| Crystal | Case | Method | Remark | Leading-edge position of the O K-edge XAS at σ_abs = 0.25 Mb [eV] | Centre of gravity of the oxygen K-edge X-ray absorption spectrum over 528–548 eV [eV] | X-ray energy at which the O K-edge absorption has its only peak [eV] |
|---|---|---|---|---|---|---|
| low-density a-InGaZnO4 (ρ = 5.24 g/cm³) | O atom (neighbours Ga at 1.89 Å (which has 4 O), Zn at 1.94 Å (4 O), In at 2.17 Å (5 O), Zn at 2.21 Å (4 O)), quenched structure 1, no defects, broadening of 1 eV, energy axis shifted so the ZnO peak matches experiment | r²SCAN with a full core hole | such values missed their lab check; a learned potential made the glass | 532.48 | 538.13 | 536.3 |